Cs4Li2PBi (space group Amm2, no. 38)
functional: MACE-MPA-0 (machine-learned potential)
volume per atom: 41.6 Å³/atom

SnPbMg2Se2Te2 (space group P3m1, no. 156), under biaxial strain of -3% in the (0001) plane
functional: r2SCAN
electron effective mass: 0.43 m_0

Ca2Pd2Ag (space group C2/c, no. 15)
functional: r2SCAN
remark: without LO-TO splitting
top zone-centre optical mode: 205 cm⁻¹

BaAlGeH (space group P3m1), +1.5% uniaxial strain along [0001], other dimensions held
functional: HSE06@PBE
computed minimum direct band gap: 1.636 eV